Calculated properties

HSE06 on r2SCAN geometries predicts that a Ga atom (with a share of the trapped electrons; neighbours O at 1.86, 1.92 and 1.95 Å; nearest metal Zn at 2.41 Å; 3.28 Å from the defect) at interstitial H (charge -1; as a hydroxyl; nearest metals Zn at 2.3 Å, Zn at 2.3 Å, Ga at 2.5 Å, Ga at 2.8 Å and In at 3.0 Å) in amorphous In-Ga-Zn oxide (In:Ga:Zn = 1:1:2) (remark: such values missed their lab check; a learned potential made the glass; metals trap two of the electrons, and in HSE06 such forms are almost never as stable as charge +1) has a nuclear quadrupole coupling constant C_Q of ⁷¹Ga of -23.3 MHz and a quadrupolar asymmetry of 0.38.